Computed values

disodium peroxide (space group P6̄2m, No. 189); PBE0; theoretical band gap 4.8 eV
Ba₃P₃O₁₀Cl (space group Pca2₁, No. 29), r²SCAN-relaxed geometry; B3LYP; theoretical band gap 7.3 eV